Simulation summary

r2SCAN+D3(BJ)-ATM run on AuLaO in No. 129, (101) face, 14.1 Å thick layer finished: surface energy = 0.84 J/m²
r2SCAN run on α-O₃U in No. 164, (101̄0) face, 9.8 Å thick layer finished: surface energy = 0.74 J/m²